Formula; Symmetry; Method; Lowest optical phonon at the zone centre (negative if imaginary) [cm⁻¹]
AlHg3La; I4mm; r2SCAN meta-GGA; 33.87